Calculated properties

We ran r2SCAN+rVV10 on the reaction O-SiMe3* + Sn(NMe2)4 → O-Sn(NMe2)3* + SiMe3(NMe2) (inhibitor's displacement; following O-H* + SiMe3(NMe2) → O-SiMe3* + HNMe2; the grafted Si is bonded to one O of the surface) on α-cristobalite SiO2(101) with 4.9 single silanols per nm² (1.63 nm² cell) (remark: not checked against measurements; a lower path may exist; includes a rearrangement after desorption) and found that its overall reaction barrier, maximum energy rise from any state to a subsequent state, including product desorption is 2.23 eV.